According to DFT-LDA, a parallel bilayer of InSe in AbbA AbbA stacking (under a vertical pressure of 8 GPa, sites lettered from the bottom, anions in capitals) (remark: not checked against measurements) has an energy (enthalpy) relative to AbbA BccB stacking of 610.63 meV per unit cell and an interlayer spacing between the facing atomic planes of 3.081 Å.